DFT results

HNMe2 adsorbed on bare anatase TiO2(101), molecular adsorption, coverage 0.86 nm⁻² / RPBE-D3//r2SCAN+rVV10 / adsorption energy (negative if bound) -1.36 eV
SiMe2(NMe2)2 adsorbed on bare α-quartz SiO2(0001), closed by siloxane bridges, coverage 0.70 per nm², intact / ωB97M-V//r2SCAN+rVV10 (remark: not checked against measurements) / adsorption energy (negative if bound) -0.58 eV
O2* on γ-TiAl(110) with Al termination / rev-vdW-DF2 (remark: this method missed its lab check; a stray imaginary mode, so a lower structure may lie near; some starts fell apart, so it may be short-lived) / adsorption energy (negative if bound) -2.00 eV / formation energy (against H2O(g) and H2(g)) 2.85 eV
(CH3)3SiCl adsorbed on bare Ru(0001), molecular adsorption, coverage 0.99 nm⁻² / r2SCAN+rVV10 (remark: this method missed its lab check; at best metastable, as a reacted form is lower in r2SCAN+rVV10) / adsorption energy (negative if bound) -0.87 eV
MeCpH adsorbed on Rh(211), MeCpH: 1-methylcyclopentadiene / RPBE//rev-vdW-DF2 (remark: the same calculation in rev-vdW-DF2 missed its lab check) / adsorption energy (negative if bound) -1.40 eV / formation energy (against CH4(g) and H2(g)) 5.73 eV
HexSH adsorbed on TiN(111), with a full layer of O in the places of the next N, molecular adsorption, coverage 0.68 nm⁻² / vdW-DF2 (remark: not checked against measurements; the slab relaxes otherwise than in r2SCAN+rVV10; an idealized termination) / adsorption energy (negative if bound) -1.24 eV
ZrCl4 + clean bixbyite Y2O3(111) system, molecular adsorption, coverage 0.52 nm⁻² / RPBE-D3//r2SCAN+rVV10 (remark: not checked against measurements) / adsorption energy (negative if bound) -3.33 eV
GeCl4 adsorbed on Ir(111)-(2×2)-O with 0.25 ML O in fcc hollows, molecular adsorption, coverage 0.98 nm⁻² / r2SCAN+rVV10 (remark: not checked against measurements; at best metastable, as a reacted form is lower in r2SCAN+rVV10) / adsorption energy (negative if bound) -0.87 eV
EtNH2 adsorbed on Si(100)-(2×1), with one OH and one H on each dimer, and every OH on the same side of the row, coverage 0.85 per nm², intact / HSE06-D3//r2SCAN+rVV10 (remark: not checked against measurements) / adsorption energy (negative if bound) -0.85 eV
trimethyl(pyrrolidino)silane adsorbed on amorphous Al2O3 with 7.2 OH per nm², coverage 0.90 per nm², intact / HSE06-D3//r2SCAN+rVV10 (remark: not checked against measurements; one small patch, and a learned potential made the glass; the surface is metastable, as it has a lower form; a bond of the surface opens) / adsorption energy (negative if bound) -1.22 eV
HF adsorbed on fluorinated β-Ga2O3(010) with 2.9 terminal and 8.7 bridging F per nm², molecular adsorption, coverage 0.73 nm⁻² / RPBE-D3//r2SCAN+rVV10 (remark: not checked against measurements; the surface is metastable, as it has a lower form) / adsorption energy (negative if bound) -0.88 eV
SiH2(NHtBu)2 adsorbed on bare Ge(100), with buckled dimers (p(2×2)), molecular adsorption, coverage 0.39 nm⁻² / RPBE-D3//r2SCAN+rVV10 (remark: the same calculation in r2SCAN+rVV10 missed its lab check) / adsorption energy (negative if bound) -0.88 eV
Al(Me-AMD)Cl2 adsorbed on Al/Rh-terminated RhAl(110), Me-amd: N,N'-dimethylacetamidinate / rev-vdW-DF2 (remark: this method missed its lab check) / adsorption energy (negative if bound) -1.82 eV / formation energy (against Al(s), CH4(g), NH3(g), HCl(g) and H2(g)) -0.87 eV
HfCp(NMe2)3 adsorbed on amorphous Si2N2O with 1.7 NH2, 3.4 OH and 3.4 NH per nm², coverage 0.85 per nm², intact / rev-vdW-DF2//r2SCAN+rVV10 (remark: not checked against measurements; one small patch, and a learned potential made the glass; the surface is metastable, as it has a lower form) / adsorption energy (negative if bound) -0.86 eV
CH3 adsorbed on Ru/Si-terminated CsCl-type RuSi(110) / RPBE//rev-vdW-DF2 (remark: the same calculation in rev-vdW-DF2 missed its lab check) / adsorption energy (negative if bound) -1.34 eV / formation energy (against CH4(g) and H2(g)) 1.03 eV
dimethylamine, (CH3)2NH, on the bare W (110) face, molecular adsorption, coverage 0.88 nm⁻² / r2SCAN+rVV10 (remark: this method missed its lab check) / adsorption energy (negative if bound) -1.57 eV